1. additional N atom in a-Ta2N, in one cell, at the highest saddle of the easiest endless path, with nearby atoms Ta 2.00, Ta 2.03, Ta 2.18, Ta 2.22, Ta 2.54 Å away, without zero-point energy: r2SCAN (remark: not checked against measurements; exchange with the host's own atoms wasn't searched, and may be easier; for H in metallic glasses such barriers are mostly above the measured ones; a learned potential made the glass) activation energy of permeation (per atom, from N2 gas) -0.52 eV, activation energy of diffusion 2.15 eV
2. additional F atom in a-TiSi, in one cell, at the highest saddle of the easiest endless path, with nearby atoms Si 1.93, Ti 2.13, Ti 2.37, Ti 2.54 Å away, without zero-point energy: PBEsol on rescaled r2SCAN geometries (remark: not checked against measurements; for H in metallic glasses such barriers are mostly above the measured ones; a learned potential made the glass) activation energy of permeation (per atom, from F2 gas) -1.10 eV
3. additional C atom in a-W2N, mean over cells, without zero-point energy: r2SCAN (remark: not checked against measurements; for H in metallic glasses such barriers are mostly above the measured ones; a learned potential made the glass) activation energy of permeation (per atom, from diamond) 2.04 eV
4. an extra O atom in amorphous Ti35Al15N50, in one cell, at the highest saddle of the easiest endless path, with nearby atoms Ti 1.86, Ti 1.95, N 2.51 Å away, without zero-point energy: RPBE on rescaled r2SCAN geometries (remark: not checked against measurements; the glass itself settled at a saddle, which makes this unsure; for H in metallic glasses such barriers are mostly above the measured ones; a learned potential made the glass) activation energy of permeation (per atom, from triplet O2 gas) -1.47 eV, activation energy of diffusion 3.05 eV
5. additional O atom in a-Ti35Si22N43, in one cell, at the highest saddle of the easiest endless path, with nearby atoms Si 1.84, Si 1.85, Ti 2.09 Å away, without zero-point energy: RPBE on rescaled r2SCAN geometries (remark: not checked against measurements; for H in metallic glasses such barriers are mostly above the measured ones; a learned potential made the glass) activation energy of permeation (per atom, from triplet O2 gas) -1.24 eV, activation energy of diffusion 2.32 eV
6. an extra Cl atom in amorphous Ru50Ta50, in one cell, at the highest saddle of the easiest endless path, with nearby atoms Ru 2.24, Ta 2.32, Ta 2.36, Ta 2.37, Ru 2.68, Ta 2.92 Å away, without zero-point energy: r2SCAN (remark: not checked against measurements; an unconverged hop may be higher; for H in metallic glasses such barriers are mostly above the measured ones; a learned potential made the glass) activation energy of permeation (per atom, from Cl2 gas) 2.90 eV
7. additional O atom in a-W4N, in one cell, at the highest saddle of the easiest endless path, with nearby atoms W 2.00, W 2.00, W 2.10, W 2.11 Å away, without zero-point energy: RPBE on rescaled r2SCAN geometries (remark: not checked against measurements; for H in metallic glasses such barriers are mostly above the measured ones; a learned potential made the glass) activation energy of permeation (per atom, from triplet O2 gas) -0.33 eV
8. an extra H atom in amorphous Ti35Si22N43, mean over cells, without zero-point energy: RPBE on rescaled r2SCAN geometries (remark: not checked against measurements; for H in metallic glasses such barriers are mostly above the measured ones; a learned potential made the glass) activation energy of permeation (per atom, from H2 gas) 1.17 eV, activation energy of diffusion 1.35 eV